Simulation summary

An ordered monolayer of the alkyne C20H38 (R-C≡CH → RCC* + ½ H2, R = octadecyl) on pristine Ru(0001) (packing density 4.54 molecules/nm², 2 per supercell) was studied in rev-vdW-DF2 (remark: not checked against measurements), where its reaction energy per molecule relative to the uncoated surface and gas-phase molecules (negative = favorable) equals -3.96 eV, its SAM formation energy per area vs the unfunctionalized surface and gas-phase precursor (favorable when negative) equals -17.9 eV/nm² and its bare-substrate work function equals 5.37 eV. An ordered monolayer of the thiol C12H26S (R-SH → RS* + ½ H2, R = dodecyl) on pristine Cu(100) (packing density 5.26 molecules/nm², 2 per supercell) was studied in r²SCAN+rVV10 on rev-vdW-DF2 geometries (remark: not checked against measurements; without the metal adatoms that real thiolates bind), where its reaction energy per molecule relative to the uncoated surface and gas-phase molecules (negative = favorable) equals -2.64 eV. An ordered monolayer of the thiol C12H26S (R-SH → RS* + H*, R = dodecyl, H* on a surface anion) on clean (-111) surface of monoclinic HfO2 (packing density 2.29 molecules/nm², 1 per supercell) was studied in optB88-vdW on rev-vdW-DF2 geometries (remark: not checked against measurements), where its reaction energy per molecule relative to the uncoated surface and gas-phase molecules (negative = favorable) equals -2.89 eV. An ordered monolayer of the thiol C18H38S (R-SH → RS* + H*, R = octadecyl, H* on a surface anion) on pristine anatase TiO2(101) (packing density 2.58 molecules/nm², 1 per supercell) was studied in rev-vdW-DF2 (remark: not checked against measurements; protons moved, so the layer isn't quite the equation's product), where its reaction energy per molecule relative to the uncoated surface and gas-phase molecules (negative = favorable) equals -2.27 eV and its SAM formation energy per area vs the unfunctionalized surface and gas-phase precursor (favorable when negative) equals -5.9 eV/nm². Within r²SCAN+rVV10 on rev-vdW-DF2 geometries, an ordered monolayer of the phosphonic acid C6H6F9O3P (R-PO(OH)2 → RPO3H* + H*, R = 1H,1H,2H,2H-perfluorohexyl, H* on a surface anion) on bare α-Al2O3(0001) (3.41 molecules per nm², 2 per cell) (remark: not checked against measurements; protons moved, so the layer isn't quite the equation's product; includes a rearrangement of the surface) is found to have a reaction energy per molecule relative to the uncoated surface and gas-phase molecules (negative = favorable) of -4.33 eV. An ordered monolayer of the phosphonic acid C11H25O3P (R-PO(OH)2 → RPO3H* + ½ H2, R = undecyl) on pristine W(110) (packing density 3.54 molecules/nm², 1 per supercell) was studied in BEEF-vdW on rev-vdW-DF2 geometries (remark: not checked against measurements), where its reaction energy per molecule relative to the uncoated surface and gas-phase molecules (negative = favorable) equals -2.97 eV and its bare-substrate work function equals 5.05 eV.